Calculated properties

Formula & System & Theory & Remark & Defect-to-DW binding energy (positive means attraction) [eV] & Absolute difference in defect energy between the two domains [eV] \\
\hline
180° domain wall on (100) in ferroelectric orthorhombic Pca2_1 Hf0.5Zr0.5O2 with Hf substituted for Zr at the wall & with the tetragonal pattern reversed and the polar layers in register, cations ordered in planes that alternate along c, charge 0, defect at (0.5, 0, 0.5) of the non-polar parent's cell, one defect per 51 Å² of wall & PBEsol on r2SCAN+rVV10 geometries & not checked against measurements & 0.003 & 0.002 \\
vacancy of oxygen at the 180-degree domain wall on (010) in polar orthorhombic (Pca21) HfO2 & with the tetragonal pattern kept and the polar layers in register, charge 0, defect at (0.25, 0.25, 0.25) of the non-polar parent's cell, 4-fold O site, one defect per 53 Å² of wall & HSE06 on r2SCAN+rVV10 geometries & not checked against measurements & -0.002 & 0.001 \\
interstitial proton bonded to nitrogen at a (11-20)-oriented 180° domain wall of wurtzite AlN & the armchair inversion boundary, charge +1, one defect per 107 Å² of wall & HSE06 on r2SCAN+rVV10 geometries & not checked against measurements; the defect partly reverses its neighbours; uncorrected for its images' field, which can attract the wall & 0.442 & 0.000 \\